DFT results

formula & case & method & remark & quadrupole coupling C_Q of ¹⁷O [MHz] & field-gradient asymmetry η \\
\hline
amorphous InGaZnO4 of low density (5.24 g/cm³) & O atom (bonded to 1 In and 2 Ga; 2.91 Å from the defect) at interstitial H (charge -1; as H on metal; nearest metals Ga at 1.6 Å, Zn at 1.7 Å, In at 3.3 Å, Ga at 3.4 Å and In at 3.4 Å) & DFT-r2SCAN & such values missed their lab check; a learned potential made the glass; usually not the lowest form at this charge & 4.83 & 0.28 \\